First-principles data

We ran PET-OMAD-S+D3(BJ) (machine-learned potential) on trigonal SrInGeH [P3m1] and found that its shear modulus (Hill average) is 30.05 GPa, its Young's modulus (Hill average) is 74.24 GPa, its elastic constant C11 is 117.5 GPa, its elastic constant C12 is 39.04 GPa, its elastic constant C13 is 27.17 GPa and its elastic constant C33 is 46.78 GPa.
When a (001)-oriented orthorhombic Sc2SbSe surface [Pnma] (t_film = 13.4 Å) is calculated with HSE06 (remark: doubtful: it includes the strain energy of another functional's geometry), the surface energy is 1.3 J/m².